Calculated properties

Within r2SCAN ΔSCF on r2SCAN+rVV10 geometries, a C atom (in C10H18HfNO; bonded to 3 H and N; one of 2 alike) of the adsorbed product of the step O-Hf(C5H5)(NMe2)2* + iPrOH → O-Hf(C5H5)(NMe2)(OiPr)* + HNMe2 (earlier: HfCp(NMe2)3 binds at O-H and loses NMe2 as HNMe2) on α-cristobalite SiO2(101) surface with 4.9 single silanol groups per nm² (θ = 0.61 nm⁻²) (remark: its lab check passed, but had no case like this; the product may have lower forms) is found to have a core-level C 1s binding energy (from the vacuum level of the adsorbate-free surface, calibrated to one measured line) of 290.87 eV.